Calculated properties

formula	symmetry	theory	filled d-band upper edge position [eV]
Pt$_{3}$Zn$_{3}$Sn$_{4}$	Im$\bar{3}$m, #229	r2SCAN	-2.21
CaPtSn	Pnma	r2SCAN	-2.02